Within r²SCAN+rVV10, the reaction Si-C + CH3OH → Si-OCH3 + H-C of one molecule with one Si-C bond in hydrogenated amorphous silicon carbide (SiC:H) with 42% H (modelled as Si40C44H60) (at one 1.88 Å bond picked as typical, with the attacked Si bonded to 3 C and 1 Si, and the leaving C to 2 H and 2 Si at angles of 101°, 113° and 116° to the bond, in the product) (remark: the glass is a bond-switching model) is found to have a distance between the attacked Si and the leaving C of 4.02 angstrom, a r(Si_attacked–O_molecule) of 1.65 angstrom, an O–H distance (O from the molecule, H the transferred atom) of 2.37 angstrom and an interatomic distance between the departing C and the migrating H of 1.08 angstrom.
Within r²SCAN+rVV10, the reaction Si-C + HBr → Si-Br + H-C of one molecule with one Si-C bond in Si₄₂C₁₀O₆₄ model of amorphous silicon oxycarbide containing 9 at.% carbon and no hydrogen (at one 1.88 Å bond picked for a low transition state, with the attacked Si bonded to 2 O and 2 C, and the leaving C to 4 Si at angles of 87°, 109° and 139° to the bond, at the transition state) (remark: the glass is a bond-switching model) is found to have a distance between the attacked Si and the leaving C of 2.38 angstrom, a r(Si_attacked–Br_molecule) of 2.88 angstrom, a Br–H distance (Br from the molecule, H the transferred atom) of 2.05 angstrom and an interatomic distance between the departing C and the migrating H of 1.15 angstrom.